DFT results

| crystal | space group | theory | volume [Å³ per atom] |
|---|---|---|---|
| triclinic RbHgBiBr3Cl3 | P1 | MACE-MPA-0 (machine-learned potential) | 39.2 |